Calculated properties

Formula & Symmetry & Case & Method & Remark & Result \\
\hline
Ca5Pd4Ag & P4/mmm, tetragonal & (110) surface, slab thickness = 5.0 Å & LDA & doubtful: it includes the strain energy of another functional's geometry & surface energy 0.83 J/m2 \\
Pb3SnSe4 & Pmn21, orthorhombic & neutral Sn on the Se site (Sn_Se) (site 2 of 3), 32-atom supercell, referenced to the pure elements & BEEF-vdW & doubtful: it includes the strain energy of another functional's geometry & formation energy 2.26 eV \\
Ta2NbRu2Cu & P4mm, tetragonal & (110) surface, slab thickness = 8.5 Å & PET-OMat-S (machine-learned potential) & - & surface energy 2.01 J/m2 \\
ordered K1.5Na0.5O & P-3m1, trigonal & - & HSE06 & - & formation energy -0.93 eV/atom \\